| Crystal | Symmetry | System | Functional | Remark | CBM depth below vacuum [eV] |
|---|---|---|---|---|---|
| InCrO3 | R-3 | (0001) surface, 9.4 Å film | r2SCAN meta-GGA | - | 3.31 |
| CaAg$_2$SnS$_4$ | I$\bar{4}$2m, No. 121 | (100) slab, 6.1 Å slab | r²SCAN+D3(BJ)-ATM | - | 3.60 |
| SrPtPdO$_6$ | P312, No. 149 | (11$\bar{2}$0) slab, 5.2 Å slab | DFT (PBEsol) | - | 6.05 |
| SnP2O6F2 | P-3 | sheet, 2 layers | r²SCAN+D3(BJ) | - | 3.50 |
| Li2HgSiSe4 | I-42m | (100) surface, 11.4 Å film | EV93 | - | 3.27 |
| Li2O | P42/mnm | (001) surface, 9.2 Å film | HSE06 hybrid DFT | - | 1.37 |
| Ba2AuN | R-3m | (11-20) surface, 10.0 Å film | HSE12s+SOC | - | 2.08 |
| InGeI$_3$ | Cmcm, No. 63 | (110) slab, 12.4 Å slab | DFT-LDA | doubtful: the cells may differ in a second way, such as a distortion that only some of them made, so their differences needn't come from the stated change | 4.11 |
| ordered Mg$_{0.5}$Zn$_{0.5}$S | Pnma, No. 62 | (010) slab, 5.5 Å slab | r2SCAN meta-GGA | - | 3.26 |
| SrIn$_2$P$_2$ | R$\bar{3}$m, No. 166 | (11$\bar{2}$0) slab, 8.2 Å slab | HSEsol | - | 2.85 |
| InSnBr$_3$ | R3c, No. 161 | (11$\bar{2}$0) slab, 11.9 Å slab | r2SCAN meta-GGA | doubtful: the cells may differ in a second way, such as a distortion that only some of them made, so their differences needn't come from the stated change | 3.47 |
| MgHgS2 | Pna21 | (010) surface, 4.1 Å film | DFT (PBEsol) | - | 3.85 |
| MgAg$_2$GeSe$_4$ | I$\bar{4}$, No. 82 | (100) slab, 14.8 Å slab | DFT-LDA | - | 5.30 |
| KAuCdS$_2$ | P2/c, No. 13 | (010) slab, 16.0 Å slab | r2SCAN meta-GGA | - | 2.66 |
| K$_3$BAs$_2$ | C2/c, No. 15 | (110) slab, 6.3 Å slab | DFT-LDA | - | 2.03 |
| HgZn$_2$S$_3$ | P3m1, No. 156 | (11$\bar{2}$0) slab, 7.8 Å slab | HISS | - | 3.82 |
| RbVCl$_6$ | C2/m, No. 12 | (010) slab, 6.9 Å slab | r2SCAN meta-GGA | - | 6.29 |
| antifluorite Rb$_2$O | - | (110) slab, 19.0 Å slab | DFT-LDA | - | 0.61 |
| Bi$_5$Sb$_7$ | - | (010) slab, film thickness ca. 13 Å, Miller–Bravais indices {11-20} in the hexagonal parent, P substitution at the outermost Sb positions | DFT (PBEsol) | - | 4.37 |
| AmCl3 | P63/m | (0001) surface, 8.2 Å film | r2SCAN meta-GGA | - | 6.07 |
| ScNbO$_4$ | C2/c, No. 15 | (010) slab, 10.5 Å slab | WC | doubtful: the cells may differ in a second way, such as a distortion that only some of them made, so their differences needn't come from the stated change | 3.04 |
| MgZnO2 | I41/amd | (001) surface, 6.4 Å film | r2SCAN meta-GGA | - | 2.73 |
| CaNb$_2$O$_6$ | C2/m, No. 12 | (010) slab, 3.8 Å slab | HSE12s | - | 3.39 |
| AgF | P6$_3$/mmc, No. 194 | (10$\bar{1}$0) slab, 5.3 Å slab | r2SCAN meta-GGA | doubtful: the cell's symmetry or starting geometry may have kept it from a lower structure | 5.61 |
| Bi$_2$SbGaTe$_6$ | Pm, No. 6 | free-standing 2D crystal, 1-layer slab | DFT-LDA | doubtful | 4.87 |
| Al5P3As2 | Cm | (010) surface, 3.9 Å film | HISS | - | 3.48 |
| wolframite-type FeVO4 | P2/c | (001) surface, 4.8 Å film | PBEsol+U | not the ground state | 5.70 |
| ordered ZnS$_{0.8}$Se$_{0.2}$ | I$\bar{4}$m2, No. 119 | (100) slab, 3.8 Å slab | DFT (PBEsol) | - | 3.25 |
| beta-SrHN | - | (010) slab, 7.8 Å slab | DFT (PBEsol) | - | 1.76 |
| rhombohedral perovskite PrAlO$_3$ | - | (11$\bar{2}$0) slab, 5.3 Å slab | r2SCAN meta-GGA | - | 3.31 |
| ZrO$_2$ | - | (110) slab, ca. 7 Å thick, outermost zirconium exchanged for tungsten | WC | - | 4.61 |
| ordered CsYS$_{1.5}$Te$_{0.5}$ | P3m1, No. 156 | (11$\bar{2}$0) slab, 4.1 Å slab | r2SCAN meta-GGA | - | 2.08 |